Relaxed structures from a DFT study of N on As's site at the Ga core of the 90° Shockley partial in GaAs (F-43m)

They can include metastable forms and reference structures, such as a clean host or a free molecule. Learned potentials proposed many of the starting structures, and made any amorphous part.

The defect in the dipole's cell (As287Ga288N), relaxed in r2SCAN:
576
Lattice="19.6274 -19.6999 0.0151 21.968 19.6999 -0.0305 0 0 16.0337" pbc="T T T"
Ga 18.004 -12.706 0.008
Ga 24.913 -12.695 0.004
As 10.98 -10.233 0.021
As 17.971 -10.247 0.006
As 24.884 -10.248 0.002
Ga 13.306 -9.376 0.008
Ga 20.293 -9.435 0.005
As 20.328 -6.976 0.007
As 27.205 -7 0.002
Ga 22.646 -6.156 0.004
Ga 29.507 -6.207 0.021
Ga 8.598 -6.101 0.008
Ga 15.705 -6.136 0.003
As 8.506 -3.65 0.012
As 22.766 -3.695 0.004
As 29.563 -3.747 0.014
Ga 3.811 -2.869 0.008
Ga 18.197 -2.868 0.003
Ga 25.085 -2.868 -0.004
As 18.488 -0.422 0.03
Ga 1.101 0.415 0.009
Ga 7.913 0.373 0.042
Ga 20.821 0.418 0
As 35.445 2.833 0
As 21.127 2.866 0.004
As 14.31 2.959 0.021
Ga 16.601 3.719 0.015
Ga 23.461 3.706 -0.002
Ga 37.757 3.719 -0.017
As 30.601 6.116 0.029
As 16.694 6.16 0.014
As 23.576 6.161 0
Ga 18.988 6.976 0.003
Ga 25.906 6.979 0.002
Ga 32.938 6.974 -0.001
As 12.132 9.396 -0.008
As 19.016 9.426 0.005
As 25.946 9.44 -0.003
Ga 14.427 10.195 0.03
Ga 21.314 10.258 -0.006
Ga 28.272 10.27 0.007
As 21.278 12.715 -0.011
As 28.249 12.732 -0.01
Ga 16.687 13.46 -0.009
Ga 23.581 13.542 -0.016
As 23.472 15.997 -0.027
Ga 18.85 16.8 -0.024
As 3.438 -0.419 0.059
Ga 30.584 3.628 0.084
As 14.404 12.636 0.07
Ga 31.873 -3.017 0.216
Ga 13.842 0.575 0.369
As 32.43 -0.625 0.723
As 34.725 -0.614 1.739
Ga 11.678 0.488 1.665
As 12.263 -3.449 1.847
As 28.788 -0.475 1.949
Ga 24.317 0.426 1.936
As 16.981 -16.811 2.007
Ga 19.288 -15.983 2.011
As 19.172 -13.531 2.009
As 26.052 -13.527 1.994
Ga 14.471 -12.73 2.013
Ga 21.479 -12.716 2.007
As 21.443 -10.261 2.007
As 28.309 -10.273 1.992
As 14.466 -10.245 2.007
Ga 30.616 -9.517 2.004
Ga 9.821 -9.358 2.028
Ga 16.806 -9.427 2.014
Ga 23.746 -9.44 2.008
As 30.607 -7.087 2.01
As 16.845 -6.961 2.02
As 23.773 -6.986 2.007
As 9.834 -6.858 2.015
Ga 19.183 -6.152 2.013
Ga 26.078 -6.181 2.003
Ga 12.167 -5.969 1.978
As 5.026 -3.668 2.019
As 19.309 -3.693 2.021
As 26.168 -3.722 2.001
Ga 35.106 -3.035 2.006
Ga 21.645 -2.861 2.006
Ga 28.471 -2.934 2.014
Ga 14.72 -2.818 1.965
As 21.96 -0.411 1.992
Ga 4.621 0.425 2.049
Ga 39.273 0.435 1.966
As 4.242 2.874 1.997
As 10.954 2.868 1.967
As 17.698 2.855 2.015
As 24.631 2.874 1.99
Ga 34.155 3.583 2.006
Ga 6.511 3.727 1.97
Ga 20.004 3.692 2.011
Ga 27.005 3.676 1.999
Ga 13.184 3.802 2.004
As 20.119 6.146 2.007
As 27.088 6.147 2
As 34.101 6.086 1.992
As 13.258 6.221 2.011
Ga 8.708 6.993 1.951
Ga 15.563 6.968 2.017
Ga 22.427 6.985 2.005
Ga 29.436 6.96 2.039
As 15.576 9.407 2.029
As 22.469 9.443 2.001
As 29.468 9.451 2.012
Ga 17.865 10.232 2.01
Ga 24.784 10.274 2
As 17.83 12.682 2.007
As 24.761 12.733 1.992
Ga 20.114 13.521 1.995
Ga 27.08 13.575 1.998
As 20.004 15.976 1.98
Ga 22.285 16.816 1.975
As 21.959 19.274 1.978
Ga 32.891 -6.306 2.116
Ga 7.35 -2.796 2.072
As 15.164 -0.421 2.147
Ga 17.463 0.404 2.082
As 31.706 2.778 2.137
As 32.855 -3.873 2.24
As 6.989 -0.351 2.158
Ga 31.032 0.401 2.452
N 11.833 -0.331 3.672
Ga 11.418 -2.315 3.856
As 38.077 -0.426 3.91
Ga 27.641 0.407 3.904
Ga 35.693 0.42 3.878
As 20.441 -16.823 4.013
Ga 22.733 -15.994 4.015
As 15.676 -13.533 4.012
As 22.621 -13.544 4.012
Ga 18.002 -12.715 4.012
Ga 24.915 -12.73 4.008
As 17.975 -10.256 4.012
As 24.869 -10.283 4.009
As 10.982 -10.243 4.022
Ga 27.165 -9.489 4.001
Ga 13.303 -9.366 4.001
Ga 20.295 -9.441 4.012
As 27.162 -7.053 4.008
As 20.332 -6.984 4.013
As 13.332 -6.87 3.978
Ga 29.469 -6.339 4.014
Ga 22.645 -6.158 4.01
Ga 15.695 -6.101 4.024
Ga 8.703 -5.909 4.015
As 29.461 -3.922 4.003
As 36.238 -3.768 4.03
As 22.763 -3.702 4.007
As 15.784 -3.641 4.039
As 8.791 -3.38 4.006
Ga 3.789 -2.878 4.012
Ga 18.163 -2.856 4.024
Ga 25.076 -2.879 4.002
As 3.445 -0.423 4.011
As 25.341 -0.423 3.977
Ga 13.736 0.288 4.031
Ga 1.129 0.422 3.99
Ga 20.865 0.42 4.035
As 14.232 2.791 3.961
As 28.145 2.832 4.026
As 21.147 2.871 4.009
As 35.415 2.864 3.994
As 7.609 2.967 3.995
Ga 16.535 3.639 4.004
Ga 23.48 3.706 3.999
Ga 37.755 3.708 3.975
Ga 9.874 3.817 3.958
As 16.66 6.106 4.015
As 9.849 6.239 3.957
As 23.595 6.169 4.002
Ga 18.961 6.943 4.009
Ga 12.139 7.016 4.012
Ga 25.927 7 4.001
Ga 32.94 6.96 4.005
As 12.131 9.442 4.014
As 19.003 9.4 4.008
As 25.978 9.473 3.998
Ga 14.439 10.19 4.041
Ga 21.301 10.244 4.005
Ga 28.312 10.334 4.006
As 21.27 12.702 3.998
As 28.332 12.825 3.992
Ga 16.689 13.48 4.019
Ga 23.572 13.532 3.993
As 23.457 15.987 3.981
Ga 18.852 16.82 3.978
As 18.516 -0.413 4.099
Ga 30.567 3.62 4.131
As 30.596 6.109 4.07
As 14.423 12.62 4.08
Ga 31.669 -3.044 4.244
Ga 8.145 0.564 4.169
As 31.151 -0.638 4.771
Ga 10.51 0.471 4.973
As 28.847 -0.623 5.764
As 34.776 -0.477 5.925
Ga 39.253 0.424 5.926
As 10.973 2.822 5.868
As 16.961 -16.818 6.013
Ga 19.277 -15.995 6.016
As 19.163 -13.539 6.02
As 26.051 -13.519 6.021
Ga 14.507 -12.687 6.016
Ga 21.473 -12.724 6.02
As 21.435 -10.269 6.02
As 28.311 -10.265 6.009
As 14.484 -10.216 6.001
Ga 23.738 -9.451 6.013
Ga 30.612 -9.489 6.035
Ga 9.821 -9.36 6.02
Ga 16.82 -9.419 6.015
As 30.605 -7.058 6.042
As 16.86 -6.962 6.013
As 23.759 -6.999 6.017
As 9.832 -6.861 6.01
Ga 19.194 -6.153 6.018
Ga 26.063 -6.21 6.015
Ga 12.165 -5.974 5.961
As 26.128 -3.761 6.015
As 5.023 -3.682 6.002
As 19.321 -3.699 6.015
As 12.232 -3.452 5.954
Ga 28.426 -3.029 5.988
Ga 21.655 -2.867 6.014
Ga 35.079 -2.943 6.017
Ga 7.341 -2.793 5.963
As 6.83 -0.375 6.029
As 21.981 -0.419 6.027
Ga 4.528 0.421 6.019
Ga 17.249 0.425 6.05
Ga 24.3 0.438 6.003
As 4.24 2.878 6.003
As 17.673 2.86 6.014
As 24.615 2.884 6.011
Ga 6.509 3.738 6.01
Ga 13.224 3.705 5.963
Ga 19.997 3.683 6.006
Ga 26.972 3.705 6.002
Ga 34.234 3.7 6.036
As 20.115 6.143 6.011
As 13.258 6.153 5.995
As 27.077 6.168 6.013
As 34.154 6.164 6.008
Ga 15.553 6.949 6.02
Ga 8.711 6.997 5.976
Ga 22.428 6.977 6.004
Ga 29.421 6.989 6.045
As 15.574 9.393 6.04
As 22.47 9.436 6.005
As 29.461 9.469 6.017
Ga 17.867 10.217 6.013
Ga 24.786 10.266 6.001
As 17.84 12.664 6.01
As 24.76 12.726 5.994
Ga 20.117 13.529 6
Ga 27.078 13.565 5.987
As 20.008 15.989 5.986
Ga 22.292 16.827 5.985
As 21.98 19.288 5.961
Ga 32.9 -6.294 6.094
Ga 14.646 -2.777 6.075
As 32.868 -3.858 6.173
As 14.821 -0.327 6.167
As 31.907 2.83 6.151
Ga 32.549 0.446 6.459
As 10.287 -0.362 7.494
Ga 10.824 -2.73 7.901
As 25.499 -0.423 7.945
Ga 27.892 0.42 7.901
Ga 35.93 0.396 7.88
Ga 9.892 3.71 7.895
As 9.855 6.16 7.949
As 20.44 -16.825 8.021
Ga 22.733 -16 8.022
As 15.679 -13.521 8.024
As 22.628 -13.543 8.022
Ga 18.005 -12.706 8.027
Ga 24.914 -12.694 8.015
As 10.979 -10.231 8.029
As 17.971 -10.246 8.025
As 24.884 -10.247 8.018
Ga 13.307 -9.376 7.999
Ga 20.293 -9.434 8.025
Ga 27.186 -9.445 8.012
As 20.328 -6.976 8.028
As 27.204 -6.996 8.022
As 13.341 -6.892 7.961
Ga 22.646 -6.156 8.024
Ga 29.507 -6.206 8.04
Ga 8.604 -6.091 8.023
Ga 15.702 -6.131 8.015
As 36.229 -3.795 8.004
As 15.84 -3.679 8.02
As 22.765 -3.694 8.024
As 29.563 -3.747 8.032
As 8.518 -3.639 8.007
Ga 3.829 -2.859 8.017
Ga 18.192 -2.863 8.02
Ga 25.084 -2.867 8.015
As 18.485 -0.416 8.002
As 38.227 -0.433 7.961
Ga 1.138 0.418 8.021
Ga 7.996 0.397 8.012
Ga 20.819 0.421 7.995
As 35.445 2.834 8.018
As 7.637 2.866 7.99
As 21.127 2.869 8.015
As 28.18 2.861 7.984
As 14.35 2.992 8.008
Ga 16.629 3.746 8.024
Ga 23.461 3.708 8.011
Ga 37.758 3.72 8.001
As 30.6 6.116 8.044
As 16.709 6.181 8.027
As 23.577 6.163 8.014
Ga 12.139 6.966 7.995
Ga 19.001 6.989 8.018
Ga 25.908 6.982 8.017
Ga 32.937 6.976 8.011
As 12.135 9.399 8.007
As 19.024 9.437 8.02
As 25.948 9.444 8.012
Ga 14.429 10.197 8.045
Ga 21.321 10.267 8.01
Ga 28.274 10.275 8.022
As 21.286 12.723 8.004
As 28.255 12.739 8.002
Ga 16.688 13.462 8.007
Ga 23.59 13.55 7.999
As 23.487 16.007 7.987
Ga 18.851 16.801 7.994
As 3.495 -0.406 8.064
Ga 30.583 3.628 8.1
As 14.405 12.638 8.086
Ga 31.873 -3.017 8.233
Ga 13.888 0.609 8.309
As 32.427 -0.625 8.741
Ga 11.639 0.594 9.303
As 34.722 -0.614 9.756
As 12.239 -3.555 9.858
As 10.968 2.912 9.91
As 16.984 -16.809 10.024
Ga 19.293 -15.984 10.027
As 19.174 -13.532 10.027
As 26.055 -13.52 10.004
Ga 14.469 -12.724 10.026
Ga 21.482 -12.717 10.025
As 21.443 -10.262 10.025
As 28.314 -10.282 10.004
As 14.46 -10.237 10.014
Ga 30.619 -9.52 10.022
Ga 9.816 -9.376 10.04
Ga 16.801 -9.425 10.029
Ga 23.747 -9.441 10.025
As 30.608 -7.09 10.028
As 16.837 -6.958 10.035
As 23.773 -6.987 10.026
As 9.829 -6.886 10.023
Ga 26.078 -6.183 10.025
Ga 19.176 -6.148 10.029
Ga 12.177 -6.033 9.954
As 5.038 -3.662 10.033
As 19.304 -3.687 10.038
As 26.168 -3.723 10.02
Ga 35.106 -3.035 10.024
Ga 21.64 -2.858 10.023
Ga 28.47 -2.935 10.032
Ga 14.681 -2.811 10.001
As 28.785 -0.475 9.968
As 21.944 -0.408 10.002
Ga 24.306 0.426 9.951
Ga 39.284 0.437 9.978
As 4.25 2.865 10.009
As 17.708 2.865 10.028
As 24.624 2.873 10.007
Ga 34.154 3.585 10.022
Ga 6.508 3.739 9.975
Ga 20.01 3.697 10.025
Ga 27 3.672 10.015
Ga 13.208 3.806 9.989
As 27.083 6.142 10.016
As 34.099 6.087 10.007
As 13.27 6.226 10.022
As 20.125 6.152 10.023
Ga 8.718 6.981 9.953
Ga 15.572 6.978 10.031
Ga 22.432 6.988 10.02
As 15.582 9.415 10.045
As 22.472 9.447 10.017
As 29.462 9.439 10.026
Ga 17.87 10.238 10.026
Ga 24.787 10.277 10.015
As 17.834 12.687 10.023
As 24.766 12.738 10.007
Ga 20.119 13.526 10.01
Ga 27.086 13.578 10.01
As 20.011 15.98 9.996
Ga 22.293 16.82 9.989
As 21.976 19.278 9.984
Ga 32.892 -6.307 10.133
Ga 7.364 -2.787 10.057
As 15.207 -0.405 10.098
Ga 4.699 0.421 10.059
Ga 17.492 0.408 10.06
Ga 29.432 6.952 10.055
As 7.102 -0.33 10.177
As 31.705 2.778 10.153
As 32.855 -3.874 10.257
Ga 31.03 0.401 10.47
As 11.728 -0.359 11.659
Ga 11.186 -2.748 11.923
As 38.081 -0.425 11.921
Ga 27.634 0.406 11.921
Ga 35.695 0.422 11.892
Ga 9.86 3.788 11.941
As 20.447 -16.824 12.029
Ga 22.741 -16 12.031
As 15.672 -13.525 12.029
As 22.626 -13.549 12.028
Ga 18.001 -12.714 12.028
Ga 24.919 -12.732 12.023
As 10.979 -10.252 12.038
As 17.971 -10.255 12.028
As 24.872 -10.285 12.026
Ga 27.172 -9.503 12.019
Ga 13.302 -9.373 12.019
Ga 20.292 -9.44 12.028
As 27.165 -7.063 12.026
As 20.327 -6.982 12.028
As 13.32 -6.886 11.997
Ga 29.47 -6.342 12.031
Ga 22.642 -6.158 12.027
Ga 15.679 -6.105 12.04
Ga 8.673 -6 12.035
As 29.461 -3.924 12.02
As 36.239 -3.768 12.046
As 22.761 -3.7 12.023
As 8.7 -3.497 12.034
Ga 3.794 -2.876 12.024
Ga 25.074 -2.878 12.018
Ga 18.156 -2.848 12.04
As 3.47 -0.42 12.009
As 25.331 -0.422 11.993
Ga 1.145 0.421 11.996
As 28.141 2.83 12.042
As 14.277 2.858 11.981
As 21.14 2.869 12.028
As 35.415 2.866 12.009
As 7.582 2.976 12.009
Ga 16.57 3.676 12.025
Ga 23.474 3.702 12.017
Ga 37.754 3.713 11.99
As 16.677 6.132 12.034
As 9.851 6.218 11.963
As 23.59 6.164 12.02
Ga 12.141 7.002 12.026
Ga 18.975 6.958 12.026
Ga 25.92 6.99 12.018
Ga 32.937 6.955 12.021
As 12.131 9.431 12.031
As 19.01 9.411 12.025
As 25.967 9.459 12.016
Ga 21.307 10.25 12.021
Ga 28.298 10.305 12.023
As 21.273 12.707 12.015
As 28.306 12.788 12.01
Ga 16.689 13.48 12.035
Ga 23.575 13.535 12.008
As 23.462 15.99 11.997
Ga 18.854 16.82 11.992
As 15.774 -3.64 12.053
As 18.502 -0.406 12.112
Ga 14.03 0.384 12.079
Ga 20.853 0.419 12.051
Ga 30.564 3.617 12.148
As 30.593 6.104 12.087
Ga 14.439 10.187 12.058
As 14.424 12.618 12.097
Ga 31.669 -3.045 12.261
Ga 8.095 0.59 12.319
As 31.149 -0.638 12.788
Ga 10.329 0.595 13.417
As 28.844 -0.624 13.779
As 34.777 -0.477 13.939
Ga 39.254 0.425 13.935
As 10.942 2.923 13.931
As 16.961 -16.817 14.027
Ga 19.277 -15.995 14.031
As 19.163 -13.539 14.034
As 26.05 -13.517 14.043
Ga 14.504 -12.681 14.037
Ga 21.474 -12.725 14.033
As 21.434 -10.269 14.034
As 28.317 -10.287 14.028
As 14.477 -10.209 14.029
Ga 23.739 -9.453 14.029
Ga 9.815 -9.385 14.042
Ga 16.817 -9.419 14.031
As 16.854 -6.962 14.028
As 23.759 -7.001 14.032
As 9.826 -6.897 14.039
Ga 19.189 -6.151 14.034
Ga 26.064 -6.213 14.029
Ga 12.169 -6.04 14.023
As 26.128 -3.764 14.03
As 5 -3.703 14.024
As 19.32 -3.696 14.028
As 12.219 -3.558 14.019
Ga 28.425 -3.03 14.004
Ga 21.653 -2.866 14.03
Ga 35.08 -2.944 14.033
Ga 7.31 -2.825 14.02
As 21.967 -0.417 14.049
Ga 24.29 0.436 14.022
As 4.238 2.871 14.026
As 17.672 2.857 14.041
As 24.611 2.881 14.03
Ga 6.505 3.744 14.035
Ga 13.231 3.697 13.999
Ga 19.994 3.681 14.031
Ga 26.968 3.7 14.02
As 13.258 6.148 14.017
As 20.114 6.141 14.031
As 27.073 6.162 14.031
As 34.152 6.165 14.026
Ga 15.552 6.95 14.041
Ga 8.721 6.968 13.997
Ga 22.426 6.973 14.024
As 22.465 9.431 14.024
As 29.454 9.455 14.036
Ga 17.867 10.216 14.031
Ga 24.78 10.257 14.02
As 17.839 12.664 14.027
As 24.75 12.715 14.012
Ga 20.117 13.528 14.017
Ga 27.066 13.545 14.009
As 20.007 15.988 14.002
Ga 22.291 16.826 13.999
As 21.98 19.287 13.964
Ga 30.612 -9.495 14.051
As 30.605 -7.063 14.059
Ga 32.9 -6.296 14.111
Ga 14.629 -2.779 14.076
As 6.754 -0.419 14.096
Ga 4.476 0.409 14.061
Ga 17.282 0.415 14.109
Ga 34.233 3.7 14.052
Ga 29.417 6.979 14.064
As 15.574 9.393 14.059
As 32.868 -3.86 14.19
As 31.906 2.83 14.167
As 14.878 -0.331 14.254
Ga 32.549 0.446 14.474
As 10.248 -0.345 15.8
Ga 10.806 -2.739 15.914
Ga 27.893 0.42 15.916
Ga 35.931 0.395 15.895
As 20.434 -16.825 16.039
Ga 22.728 -15.998 16.04
As 15.679 -13.521 16.041
As 22.626 -13.542 16.039
Ga 27.188 -9.45 16.025
As 13.34 -6.89 16.029
As 36.228 -3.796 16.02
As 15.847 -3.686 16.016
As 25.5 -0.423 15.959
As 38.229 -0.433 15.974
As 7.623 2.854 16.014
As 28.181 2.86 16.001
Ga 9.878 3.703 15.977
As 9.85 6.152 16.001
Ga 12.135 6.962 16.017
